1. gas-phase ion-pair formation e⁻ + 2-C5F8 → CF3CCCF2CF2⁺ + F⁻ + e⁻, parent molecule: octafluoro-2-pentyne: ωB97M-V//ωB97X-D3(BJ) (remark: not checked against measurements) 0 K thermochemical threshold energy 10.86 eV
2. gas-phase ion-pair formation e⁻ + Ru(CO)2(CNMe) → Ru(CO)(CNMe)⁻ + CO⁺ + e⁻, CNMe: methyl isocyanide: B2GP-PLYP-D3(BJ)//ωB97X-D3(BJ) (remark: not checked against measurements) 0 K thermochemical threshold energy 14.81 eV